{"formula": "the bcc Mo(001) / 6.7 O atoms per nm² / bcc Mo(001) junction", "case": "listed from the bottom up, close-packed rows parallel", "xc": "LAK + Landauer transport", "remark": "the same calculation in r2SCAN missed its lab check on sharp joins of pure metals; an idealized interface", "specific resistance [fΩ m²]": 0.530, "mean electron reflection probability [%]": 39.0, "Landauer conductance per area [×10¹⁵ S/m²]": 0.7361}
{"formula": "the gas-phase dissociative ionization e⁻ + SnEtCl2 → SnCl2⁺ + C2H5 + 2 e⁻", "xc": "B2GP-PLYP-D3(BJ)//ωB97X-D3(BJ)", "remark": "not checked against measurements", "thermochemical threshold energy at 0 K [eV]": 10.78}
{"formula": "non-crystalline In–Ga–Zn oxide with [In]:[Ga]:[Zn] = 4:1:1", "case": "O atom (bonded to 3 In at 2.11 to 2.21 Å), defect-free, melt-quenched sample 1", "xc": "LAK on r2SCAN geometries", "remark": "such values missed their lab check; a learned potential made the glass", "quadrupole coupling C_Q of ¹⁷O [MHz]": 4.15}
{"formula": "the reaction SiF2I* → SiF2* + I* on Si-terminated NbSi2(10-12)", "xc": "harmonic transition-state theory on optB88-vdW//rev-vdW-DF2", "remark": "the same calculation in rev-vdW-DF2 missed its lab check on barriers", "log10 of the forward rate constant in s⁻¹ (200 °C)": 11.3, "log10 of the forward rate constant in s⁻¹ (300 °C)": 11.6, "log10 of the forward rate constant in s⁻¹ (400 °C)": 11.7, "log10 of the backward rate constant in s⁻¹ (300 °C, per site at unit coverages)": 8.5}
{"formula": "diamond cubic silicon", "sg": "No. 227", "case": "Au–Sb complex (Au(Si)–Sb(Si)), net magnetization 2 μB (q = 0), 1 μB (q = -1)", "xc": "DD-r2SCAN + one-dimensional multiphonon theory with HSE06 coupling", "remark": "the spin is unsure; from an extrapolated curve; such values missed their lab check badly, and real capture can be far faster", "direct multiphonon capture cross-section at 300 K (electron capture at charge 0) [cm²]": 2.7e-17}
{"formula": "gaseous IrHCl3⁺", "case": "singlet, cation of: trichlorohydridoiridium", "xc": "ωB97X-D3(BJ)", "Ir-H distance [Å]": 1.519, "Ir-Cl distance (center to ligand) [Å]": 2.128, "Cl-Ir-Cl angle [degrees]": 120, "Cl-Ir-H angle [degrees]": 93}
{"formula": "Cu2O(100) with 5.6 bridging OH per nm² (a model of copper's native oxide)", "case": "HfCl4 adsorbed on a full inhibitor layer of butanethiol (bound by BuSH + OH* → C4H9S* + H2O; 5.6 per nm²), less one molecule per cell,, 1.43 nm² cell, gas at 10 Pa", "xc": "transition-state theory on rev-vdW-DF2//r2SCAN+rVV10", "remark": "not checked against measurements; with estimated vibrations", "log10 of the equilibrium fractional coverage by the intact molecule, ignoring reactions (250 °C)": -10.0}
{"formula": "bond scission in CH3NH* yielding CH2NH* + H* on Si-terminated TiSi(210) (axes chosen so that b < c < a)", "xc": "optB88-vdW//rev-vdW-DF2", "remark": "the same calculation in rev-vdW-DF2 missed its lab check", "activation barrier from the adsorbed reactant [eV]": 1.01}
{"formula": "initially bare bixbyite In2O3(111) surface at an adsorbed HF coverage of 1.7 nm⁻²", "case": "surface unit cell of 1.78 nm²", "xc": "r2SCAN+rVV10", "mean Bader charge before the modification (surface In bonded to 1 F of the added atoms) [e]": 1.89, "mean Bader charge after the modification (surface In bonded to 1 F of the added atoms) [e]": 1.99, "mean length of the intact back bonds to O before the modification (surface In bonded to 1 F of the added atoms) [Å]": 2.152, "mean length of the intact back bonds to O after the modification (surface In bonded to 1 F of the added atoms) [Å]": 2.198}
{"formula": "oxidative addition Ir(acac)(CO) (g) + CH3OH (g) → IrH(CH3O)(acac)(CO) (g)", "case": "acac: acetylacetonate", "xc": "transition-state theory with Eckart tunneling on r2SCAN-D4//ωB97X-D3(BJ)", "remark": "the same calculation in ωB97M-V missed its lab check on rates; overstated, as the saddle lies below the reactants; may be far slower at low pressure", "log10 of the rate constant in cm³ molecule⁻¹ s⁻¹ (100 °C, high-pressure limit)": -9.4, "log10 of the rate constant in cm³ molecule⁻¹ s⁻¹ (200 °C, high-pressure limit)": -9.3, "log10 of the rate constant in cm³ molecule⁻¹ s⁻¹ (300 °C, high-pressure limit)": -9.3, "log10 of the rate constant in cm³ molecule⁻¹ s⁻¹ (400 °C, high-pressure limit)": -9.5}
{"formula": "gaseous NbFCl3", "case": "name: trichlorofluoroniobium", "xc": "ωB97M-V//ωB97X-D3(BJ)", "change in the cation's energy on relaxing from the neutral's geometry [eV]": -0.37, "change in the anion's energy on relaxing from the neutral's geometry [eV]": -0.52}
{"formula": "C segregated to the coincidence interface between Rh(111) and TiN(001)", "case": "A = 1.00 nm² per solute, coincidence lattice of 16:11 surface meshes, azimuthal rotation 4.3°, TiN strained by 2.4% and -0.8%", "xc": "RPBE", "remark": "the same calculation in r2SCAN missed its lab check; an idealized interface, with no sites tried inside the TiN", "Rice-Wang change in the work of separation per solute atom (negative if embrittling) (solute on the TiN fracture surface) [eV]": 1.91}
{"formula": "isolated system of one neutral titanium atom and one neutral tin atom", "case": "lowest state found, referenced to the free atoms", "xc": "scalar-relativistic PBE0", "remark": "not checked against measurements", "interaction energy (0.6 Å apart) [eV]": 1036.4, "interaction energy (0.7 Å apart) [eV]": 597.2, "interaction energy (0.8 Å apart) [eV]": 366.9, "interaction energy (0.9 Å apart) [eV]": 237.2, "interaction energy (1 Å apart) [eV]": 158.4, "interaction energy (1.1 Å apart) [eV]": 106.9}
{"formula": "amorphous form of InGaZnO4", "case": "O atom (bonded to 2 In and 1 Ga; 2.91 Å from the defect) at an O vacancy (charge 0; the missing O was bonded to 2 Ga and 1 Zn; nearest metals Ga at 1.6 Å, Ga at 1.6 Å, Zn at 2.0 Å, Zn at 3.8 Å and In at 3.8 Å)", "xc": "HSE06 on r2SCAN geometries", "remark": "such values missed their lab check; a learned potential made the glass", "quadrupole coupling C_Q of ¹⁷O [MHz]": 4.87}
{"formula": "amorphous Al2O3 with 7.2 OH/nm²", "case": "MoO2Cl2 adsorbed on a full inhibitor layer of pyridine (bound by pyridine → pyridine*; 0.9 per nm²), 1.11 nm² surface unit cell", "xc": "r2SCAN+rVV10", "remark": "one patch of a glass that a learned potential made; the slab has a lower form", "shortest distance from the molecule's Cl to the surface's H [Å]": 2.40, "shortest distance from the molecule's O to the surface's Al [Å]": 2.35, "shortest distance from the molecule's Mo to the surface's O [Å]": 2.11, "height of the precursor's Mo above the undisturbed layer's top heavy atom [Å]": -2.6, "net Bader charge of the adsorbed molecule [e]": -0.20}
{"formula": "Ge in place of one N atom 0.8 Å below the N-terminated ε-TaN(10-11) surface", "case": "relaxed Ge position: off-site", "xc": "BEEF-vdW on rescaled rev-vdW-DF2 geometries", "remark": "the same calculation in rev-vdW-DF2 missed its lab check on pure metals", "substitution energy (Ge taken from solid Ge, N returned to gaseous NH3 minus 3/2 H2) [eV]": 1.34, "segregation energy (from the like site 4.8 Å deep, negative if this site is favored) [eV]": -4.85}
{"formula": "gaseous HfF2⁻", "case": "doublet, anion of: hafnium difluoride", "xc": "ωB97X-D3(BJ)", "Hf-F distance (center to ligand) [Å]": 1.980, "F-Hf-F angle [degrees]": 169}
{"formula": "gaseous W(CO)4(PF3)", "case": "name: tetracarbonyl(trifluorophosphine)tungsten", "xc": "ωB97X-D3(BJ)", "shortest W-C distance (center to ligand) [Å]": 1.943, "longest W-C distance (center to ligand) [Å]": 2.062, "W-P distance [Å]": 2.343, "smallest C-W-C angle [degrees]": 89, "largest C-W-C angle [degrees]": 178, "smallest C-W-P angle [degrees]": 86}
{"formula": "non-crystalline In–Ga–Zn oxide with [In]:[Ga]:[Zn] = 1:1:4", "case": "Zn atom (bonded to 4 O; 3.30 Å from the defect) at interstitial H (charge +1; as a hydroxyl; nearest metals In at 2.5 Å, Zn at 2.5 Å, Zn at 2.5 Å, Zn at 2.7 Å and In at 2.8 Å)", "xc": "LAK on r2SCAN geometries", "remark": "such values missed their lab check; a learned potential made the glass; includes a lasting rearrangement of the glass", "quadrupole coupling C_Q of ⁶⁷Zn [MHz]": 27.5}
{"formula": "third transition state in the aqueous cleavage of the Si-O bond of Si(NH2)2(OH)-OSiH3 (a cluster model of silicon oxynitride) by water", "case": "3 further explicit waters, in pure water, associative path; at this point: Si-O forms and H transfer", "xc": "ωB97M-V/SMD//B3LYP-D4", "Si-O Wiberg bond order (bond to the leaving group)": 0.64, "intrinsic atomic orbital charge on the central Si [e]": 1.81, "intrinsic atomic orbital charge on the leaving O [e]": -1.03, "Si-O Wiberg bond order (forming bond)": 0.18}
{"formula": "single interstitial Ru atom in a-MgSiO3", "case": "net charge +2, Fermi energy at midgap, cell average over ground-state sites", "xc": "HSE06 on r2SCAN geometries", "remark": "not checked against measurements; a learned potential made the glass; the glass settled further in some cells", "solution energy (against a free Ru atom) [eV]": -2.23}
{"formula": "NiAl", "sg": "Pm-3m", "case": "step along [001] on the (110) surface, unreconstructed, one layer high, from the vicinal (210) surface with terraces 6.1 Å wide, lowest-energy edge termination in PBEsol at midway chemical potentials, whose least coordinated atom is Al with 8 neighbours, with 0.5 more Al atoms per period than the crystal and its terraces would have", "xc": "r2SCAN+rVV10 on rescaled PBEsol geometries", "remark": "this method missed its lab check", "step formation energy per period (chemical potentials midway between the pure elements' limits) [meV]": 330, "step formation energy per length (chemical potentials midway between the pure elements' limits) [meV/Å]": 115.6, "step formation energy per period (Ni-rich, at pure Ni's chemical potential) [meV]": 675, "step formation energy per period (Al-rich, at pure Al's chemical potential) [meV]": -14}
{"formula": "single K atom on freestanding 1H-MoTe2 monolayer with one Te vacancy in the top Te layer", "xc": "HSE06+rVV10 on r2SCAN+rVV10 geometries", "remark": "not checked against measurements", "barrier to pass through the sheet from where it lands (from above) [eV]": 5.27, "barrier to pass through the sheet from where it lands (from below) [eV]": 4.73}
{"formula": "HfZrO4 (HZO)", "sg": "No. 7", "case": "Si–vacancy complex (Si(Hf)–Va(O)), ferroelectric orthorhombic phase with alternating (001) planes of Hf and Zr, q = +2, at the O site neighboring 2 Hf at 2.04–2.14 Å and 1 Zr at 2.17 Å", "xc": "DFT-r2SCAN", "remark": "such values missed their lab check", "initial-state O 1s binding-energy shift from the perfect crystal (one atom 4.0 Å from the defect's centre, the lower in value of 2 sorts there) [eV]": 0.32, "initial-state O 1s binding-energy shift from the perfect crystal (one atom 4.0 Å from the defect's centre, the higher in value of 2 sorts there) [eV]": 0.49, "initial-state O 1s binding-energy shift from the perfect crystal (one atom 4.9 Å from the defect's centre) [eV]": 0.60}
{"formula": "one NH3 molecule on free-standing monolayer h-BN with a four-atom hole (one N and its three neighbours) whose 6 rim atoms are replaced by O", "case": "in its physisorption well", "xc": "HSE06-D3(BJ) on r2SCAN+rVV10 geometries", "calculated gap between the filled and empty levels at Γ (in a periodic sheet of 68 atoms) [eV]": 5.53}
{"formula": "single interstitial Sr atom in a-SiO2", "case": "charge state +2, averaged over cells", "xc": "r2SCAN+rVV10 on r2SCAN geometries", "remark": "not checked against measurements; a learned potential made the glass", "barrier to migrate 10 Å from its lowest site [eV]": 1.20}
{"formula": "non-crystalline In–Ga–Zn oxide with [In]:[Ga]:[Zn] = 3:1:2", "case": "O atom (neighbours Ga at 1.87 Å (which has 4 O), Zn at 2.19 Å (4 O), In at 2.31 Å (5 O), In at 2.35 Å (5 O); 2.79 Å from the defect) at an O vacancy (charge +2; the missing O was bonded to 3 In and 1 Zn; nearest metals In at 2.4 Å, In at 2.4 Å, In at 2.4 Å, Zn at 2.9 Å and In at 3.2 Å)", "xc": "HSE06 ΔSCF on r2SCAN geometries", "remark": "not checked against measurements; a learned potential made the glass; without the cell's charged background, about 0.2 eV higher per unit of positive charge", "core-level O 1s binding-energy shift (relative to its element's mean in the defect-free film) [eV]": 0.30}
{"formula": "Hf0.5Zr0.5O2:N in the monoclinic P21/c phase, N on 9.38% of the anion sublattice, compensating V_O on 4.69% of sites", "case": "stress-free, Hf16Zr16O55N6 SQS supercell, one configuration", "xc": "DFT-PBEsol", "remark": "not checked against measurements", "mean optical permittivity": 5.38}
{"formula": "reaction 3 Rh(Me-amd)(CO)2(g) + 4 SiH4(g) → Rh3Si4(s) + 9/4 HMe-amd(g) + 3/4 CH3NCCH2(g) + 3/4 HCN(g) + 6 CO(g) + 8 H2(g)", "case": "HMe-amd: N,N'-dimethylacetamidine, Me-amd: N,N'-dimethylacetamidinate", "xc": "RPBE//rev-vdW-DF2", "remark": "this method missed its lab check, putting depositions too far uphill", "electronic reaction energy [eV]": 0.44, "reaction free energy with each gas at 1 bar (200 °C) [eV]": -6.62, "reaction free energy with each gas at 1 bar (300 °C) [eV]": -7.95, "reaction free energy with each gas at 1 bar (400 °C) [eV]": -9.28}
{"formula": "the gas-phase protolysis SiCl(CH3)3 + N2H4 → Si(CH3)3(NHNH2) + HCl", "xc": "CCSD(T)//ωB97X-D3(BJ)", "reaction enthalpy at 298 K [kJ/mol]": 50.6}
{"formula": "Si0.5Ge0.5(100)-(2×1), with one F on each dimer atom", "case": "etch step (*Ge)(*Si)SiF2 + HF(g) → (*Ge)SiF3 + *SiH (HF breaking the Si-Si back bond; once the site has reacted with 1 F2), at the Si that starts bonded to F at 1.59, F at 1.59, Si at 2.34 and Ge at 2.38 Å, whose 2.34 Å bond breaks, 1.22 nm² cell", "xc": "transition-state theory on r2SCAN+rVV10", "remark": "this method missed its lab check on barriers; one random arrangement of the alloy", "log10 of the rate of crossing the barrier in s⁻¹ (from the gas at 1 Torr, per free site, 25 °C)": -12.4, "log10 of the rate of crossing the barrier in s⁻¹ (from the gas at 1 Torr, per free site, 250 °C)": -6.1, "log10 of the rate of crossing the barrier in s⁻¹ (from the gas at 1 Torr, per free site, 600 °C)": -2.7, "log10 of the rate constant of crossing the barrier in s⁻¹ (from the adsorbed state, 25 °C)": -10.6, "log10 of the rate constant of crossing the barrier in s⁻¹ (from the adsorbed state, 250 °C)": -0.9, "log10 of the rate constant of crossing the barrier in s⁻¹ (from the adsorbed state, 600 °C)": 4.4}
{"formula": "Si nitride Si-N bond cleavage by F⁻ (Si(NHSiH3)F2-NHSiH3 cluster, water as solvent)", "case": "plus 3 explicit H2O, etchant conc. 1 M, proceeding associatively", "xc": "ωB97M-V/SMD//B3LYP-D4", "remark": "this method missed its lab check", "Gibbs energy of the third intermediate relative to the separated reactants (adduct, 25 °C) [kJ/mol]": 3.6, "Gibbs energy of the fourth transition state relative to the separated reactants (Si-N breaks, 25 °C) [kJ/mol]": 7.0, "Gibbs energy of the product complex relative to the separated reactants (25 °C) [kJ/mol]": -32.6}